Calculated properties

* α-quartz silica, Hf incorporated on the Si sublattice next to P incorporated on the Si sublattice, charge +1, atom: P with 4 O at 1.51 to 1.54 Å, part of the defect: DFT (r2SCAN) QTAIM atomic charge of P in the ground state 3.81 e
* CuAl2 (copper dialuminide) (space group I4/mcm, no. 140), P_i diffusion, at the highest saddle for diffusion in three dimensions, P next to 3 Cu and 3 Al, host Al displaced off the lattice sites: DFT (r2SCAN) P Bader charge -1.60 e, P Bader volume 21.0 Å3
* zinc-blende InP (space group F-43m), vacancy of In next to a vacancy of P, charge 0, atom: P with 4 In at 2.52 to 2.61 Å, 4.2 Å from the defect: DFT (r2SCAN) QTAIM atomic charge of P in the ground state -0.82 e, change in P Bader charge relative to the perfect crystal 0.00 e
* α-Al2O3 (space group R-3c), P on Al's site, charge -2, atom: P with 3 O at 1.93 to 1.94 Å and 1 Al at 2.51 Å, part of the defect: DFT (r2SCAN) QTAIM atomic charge of P in the ground state 0.58 e
* wurtzite GaN (space group P63mc), P on N's site next to P on N's site, charge +2, atom: P with 4 Ga at 2.26 to 2.53 Å and 1 P at 2.33 Å, part of the defect: DFT (r2SCAN) QTAIM atomic charge of P in the ground state -0.78 e
* Mo (molybdenum) (space group Im-3m, no. 229), P substituting for Mo at the unstable stacking fault for 1/2[1-11] slip on (110): DFT (r2SCAN) net atomic charge of P from Bader analysis, site nearest the fault plane -1.06 e, nearest-neighbour distance of P at the site closest to the fault plane 2.597 Å, Bader charge on P in the bulk-like region far from the fault -1.04 e, distance between P and its closest neighboring atom, far from the fault 2.713 Å, relaxation volume at a bulk-like site far from the fault plane -4.3 Å3
* SiC (silicon carbide) (space group P63mc, no. 186), substitutional P on the C site at the (3,1) single Shockley stacking fault on the (0001) plane, 4H polytype, Zhdanov numbers counted towards the Si face, charge +1: r2SCAN (VASP) net atomic charge of P from Bader analysis, site nearest the fault plane -2.1 e, distance from P on the site closest to the fault plane to its nearest Si neighbor 2.143 Å, distance of the P atom from its nominal position when occupying the site nearest the fault plane 0.02 Å, Bader charge on P in the bulk-like region far from the fault -2.1 e, shortest P–Si bond length far from the fault 2.143 Å, off-site shift Δr(P) at a site remote from the fault 0.03 Å
* InAs (indium arsenide) (space group F-43m, no. 216), phosphorus on an arsenic site at an antiphase domain boundary lying on (110), after sliding sideways from the ideal structure, charge 0: DFT (r2SCAN) net atomic charge of P from Bader analysis, site nearest the fault plane -0.71 e, nearest-neighbour distance of P at the site closest to the fault plane 2.351 Å, Bader charge on P in the bulk-like region far from the fault -0.96 e, distance between P and its closest neighboring atom, far from the fault 2.573 Å, relaxation volume at a bulk-like site far from the fault plane -6.1 Å3
* wurtzite aluminum nitride, P incorporated on the Al sublattice, charge -2, atom: P with 2 N at 1.84 to 1.85 Å and 2 Al at 2.54 Å, part of the defect: DFT (r2SCAN) QTAIM atomic charge of P in the ground state 0.45 e
* β-gallium oxide (space group C2/m, no. 12), P incorporated on the O sublattice, charge +1, on the O site with 3 Ga at 1.84 to 1.94 Å, atom: P with 1 O at 1.74 Å and 3 Ga at 2.22 to 2.24 Å, part of the defect: DFT (r2SCAN) QTAIM atomic charge of P in the ground state 0.09 e
* ZnO (space group P63mc), P on O's site at the prismatic stacking fault on (11-20), with a shift of 1/2[1-101], charge -1: DFT (r2SCAN) net atomic charge of P from Bader analysis, site nearest the fault plane -1.04 e, nearest-neighbour distance of P at the site closest to the fault plane 2.229 Å, Bader charge on P in the bulk-like region far from the fault -1.00 e, distance between P and its closest neighboring atom, far from the fault 2.212 Å
* beta-Si3N4 (0001) (clean surface), P atom (bonded to 3 H, and to Si of the surface) of intact adsorbed PH3, coverage 0.67 per nm²: r2SCAN on r2SCAN+rVV10 geometries (remark: the surface is metastable, as it has a lower form; at best metastable, as a reacted form is lower) atoms-in-molecules (AIM) charge on P in the ground state 1.41 e, QTAIM charge of P in the presence of the core hole, including the hole's charge 0.12 e, adsorbate Bader electron gain in the core-hole state (overstates charge transfer) 0.34
* GaSb (gallium antimonide) (space group F-43m, no. 216), phosphorus replacing antimony at the intrinsic stacking fault on the (111) plane, charge 0: DFT (r2SCAN) net atomic charge of P from Bader analysis, site nearest the fault plane -0.87 e, nearest-neighbour distance of P at the site closest to the fault plane 2.439 Å, Bader charge on P in the bulk-like region far from the fault -0.86 e, distance between P and its closest neighboring atom, far from the fault 2.439 Å, relaxation volume at a bulk-like site far from the fault plane -19.7 Å3
* W (tungsten) (space group Im-3m, no. 229), vacancy-trapped phosphorus, P next to 14 W: DFT (r2SCAN) P Bader charge -0.92 e, P Bader volume 16.2 Å3
* Cu(111) (clean surface), P atom (bonded to 3 C, and to Cu of the surface) of intact adsorbed PMe3, coverage 1.14 per nm²: r2SCAN on r2SCAN+rVV10 geometries atoms-in-molecules (AIM) charge on P in the ground state 1.68 e, QTAIM charge of P in the presence of the core hole, including the hole's charge 0.37 e, adsorbate Bader electron gain in the core-hole state (overstates charge transfer) 0.61
* interstitial P in amorphous Ta2N, relaxed from the largest voids, mean over sites: DFT (r2SCAN) (remark: a learned potential made the glass) net Bader charge on P in the relaxed resting position -1.49 e, Bader atomic volume of P in the relaxed resting position 18.3 Å3, μ(P) at the equilibrium site 0.0 μB, d_min(P–X) at rest, X = any neighbouring atom 2.47 Å
* diamond-cubic germanium (space group Fd-3m, no. 227), P at a substitutional site next to a Ge vacancy, at the measured lattice, charge -3, atom: P with 3 Ge at 2.38 to 2.39 Å, part of the defect: DFT (r2SCAN) QTAIM atomic charge of P in the ground state -0.52 e